formula & system & functional & remark & substitution energy (Mo taken from solid Mo, Ti returned to solid Ti) [eV] & segregation energy (from the like site 4.6 Å deep, negative if this site is favored) [eV] \\
\hline
Mo-substituted C54-TiSi₂(131) (one Ti site, 2.8 Å below the Si/Ti-terminated surface) & lattice parameters a < b < c & BEEF-vdW on rescaled rev-vdW-DF2 geometries & the same calculation in rev-vdW-DF2 missed its lab check on pure metals & 0.18 & 0.05 \\